dissociation of adsorbed BH₂F into adsorbed BH₂ and F on Pt(111) by r2SCAN+rVV10//rev-vdW-DF2 (remark: the same calculation in rev-vdW-DF2 missed its lab check; only an estimate, as no saddle converged; a reactant or product has no intact minimum) => energy of the transition state relative to the gas-phase reactant -0.14 eV
the reaction NiCp(NO)* → Ni(cyclo[CCHCHCHCH])(NO)* + H* on Al/Ni-terminated NiAl(110) precovered with 3.0 (Cp) per nm², 1.64 nm² cell by RPBE//rev-vdW-DF2 (remark: any barrier to entering the layer is left out) => energy of the transition state relative to the gas-phase reactant 2.51 eV
the reaction HI* → H* + I* on Rh(111) precovered with 3.0 CH2CHCH2 per nm², 1.01 nm² cell by r2SCAN+rVV10//rev-vdW-DF2 (remark: the same calculation in rev-vdW-DF2 missed its lab check on clean surfaces' barriers; any barrier to entering the layer is left out; the saddle is mainly another motion than the bond's breaking; the slab's lower magnetic state isn't used) => energy of the transition state relative to the gas-phase reactant -0.64 eV
the reaction Al(CH3CH(CH2)CH3)2(Me-amd)* → Al(CH3CH(CH2)CH3)(Me-amd)* + CH3CH(CH2)CH3* on Al/Ru-terminated RuAl(110), Me-amd: N,N'-dimethylacetamidinate by RPBE//rev-vdW-DF2 => energy of the transition state relative to the gas-phase reactant 0.84 eV
reaction AlH3(N(CH3)3)* → AlH3* + N(CH3)3* on Mo(110) precovered with 2.9 (CH3)3CN per nm², 1.75 nm² cell by r2SCAN+rVV10//rev-vdW-DF2 (remark: the same calculation in rev-vdW-DF2 missed its lab check on clean surfaces' barriers; only an estimate, as no saddle converged) => energy of the transition state relative to the gas-phase reactant -1.67 eV
H abstraction from CH₃OH* forming CH₂OH* and H* on Ru(101̄5) functionalized with 1.8 acac per nm², 1.69 nm² cell, acac: acetylacetonate by rev-vdW-DF2 (remark: this method missed its lab check on clean surfaces' barriers; any barrier to entering the layer is left out) => energy of the transition state relative to the gas-phase reactant -0.63 eV
the reaction Ir(Me-amd)(CO)2* → Ir(CO)2* + Me-amd* on Ir(111) precovered with 11.2 Al per nm², 1.61 nm² cell, Me-amd: N,N'-dimethylacetamidinate by rev-vdW-DF2 (remark: this method missed its lab check on clean surfaces' barriers; the surface itself rearranges; the search may have missed a lower arrangement of the layer) => energy of the transition state relative to the gas-phase reactant -3.95 eV
dissociation of adsorbed SiH₂Cl₂ into adsorbed SiHCl₂ and H on the I-covered, Si-terminated Mo₃Si(110) surface (5.9 I nm⁻²), 1.35 nm² cell by rev-vdW-DF2 (remark: this method missed its lab check on clean surfaces' barriers; any barrier to entering the layer is left out) => energy of the transition state relative to the gas-phase reactant 0.77 eV